DFT results

Calculations on cadmium(II) telluride in F4̄3m (compression ∥ [111], all other σ_ij = 0) with r²SCAN (remark: past the first instability in r2SCAN) yield a distance between the Cd-Te neighbours that the load stretches most (at 26% compressive strain) of 2.881 Å, a distance between the Cd-Te neighbours that the load stretches most (at 28% compressive strain) of 2.897 Å and a distance between the Cd-Te neighbours that the load stretches most (at 30% compressive strain) of 2.917 Å.